First-principles data

Sr5Cd3Sb3F7 [P3] was studied in an estimate of the branch point (r²SCAN+rVV10), where its E_CNL − E_V equals -0.58 eV.
Within an estimate of the branch point (r²SCAN), tetragonal HgZnSnO₄ [P4₁22] is found to have an E_CNL − E_V of 2.32 eV.
tetragonal Cd₂SnGeN₄ [I4̄] was studied in an estimate of the branch point (r²SCAN), where its E_CNL − E_V equals 1.47 eV.
Within an estimate of the branch point (r²SCAN), CdIn3GeN5 [C2221] is found to have an E_CNL − E_V of 1.30 eV.
Within an estimate of the branch point (r²SCAN), rhombohedral BiMgZnInO₆ [R3] is found to have an E_CNL − E_V of 2.83 eV.